Computed values

According to r2SCAN, neutral V(Rh) in face-centered cubic Rh (27-site supercell) has an average outward movement of the atoms coordinating the defect site of -0.033 angstrom and a maximum atomic displacement in the host lattice of 0.033 angstrom.
At the r2SCAN level, neutral Pd(In) in In2PdRh (P4/mmm) (32-site supercell) shows an average outward movement of the atoms coordinating the defect site of -0.009 angstrom and a maximum atomic displacement in the host lattice of 0.153 angstrom.
According to PBEsol, neutral V(As) (site 3 of 7) in Al3GaIn3As7 (Imm2) (28-site supercell) has an average outward movement of the atoms coordinating the defect site of -0.185 angstrom and a maximum atomic displacement in the host lattice of 0.756 angstrom.
At the r2SCAN level, a neutral Fe vacancy in FePtNi2 (I4/mmm) (32-atom cell) shows an average outward movement of the atoms coordinating the defect site of -0.014 angstrom and a maximum atomic displacement in the host lattice of 0.051 angstrom.
At the r2SCAN level, neutral V(La) in Rh4LaMg (F-43m) (24-site supercell) shows an average outward movement of the atoms coordinating the defect site of -0.216 angstrom and a maximum atomic displacement in the host lattice of 0.979 angstrom.
According to r2SCAN, neutral V(Al) in AlRh4La2Ge3 (P-4m2) (40-site supercell) has an average outward movement of the atoms coordinating the defect site of -0.085 angstrom and a maximum atomic displacement in the host lattice of 0.087 angstrom.
According to r2SCAN, neutral Mn(Ti) in FeMnTi2 (Fm-3m) (32-site supercell) (remark: doubtful) has an average outward movement of the atoms coordinating the defect site of 0.013 angstrom and a maximum atomic displacement in the host lattice of 0.050 angstrom.
At the r2SCAN level, neutral I(Br) (2-fold site) in Zn3AsBr2I (Pm) (28-site supercell) shows an average outward movement of the atoms coordinating the defect site of 0.057 angstrom and a maximum atomic displacement in the host lattice of 0.105 angstrom.
At the PBEsol level, neutral S(As) in NpAsS (P4/nmm) (24-site supercell) shows an average outward movement of the atoms coordinating the defect site of -0.001 angstrom and a maximum atomic displacement in the host lattice of 0.045 angstrom.
According to r2SCAN, neutral V(Pd) (12-fold site) in Pd3Ge (I4/mcm) (32-site supercell) has an average outward movement of the atoms coordinating the defect site of -0.026 angstrom and a maximum atomic displacement in the host lattice of 0.057 angstrom.
According to r²SCAN+rVV10, neutral V(Nb) (site 1 of 2) in MoWNb2Se8 (P1) (24-site supercell) has an average outward movement of the atoms coordinating the defect site of 0.059 angstrom and a maximum atomic displacement in the host lattice of 0.543 angstrom.
According to PBEsol, neutral V(Te) in Cd4SSeTe2 (Pmm2) (32-site supercell) has an average outward movement of the atoms coordinating the defect site of -0.138 angstrom and a maximum atomic displacement in the host lattice of 0.819 angstrom.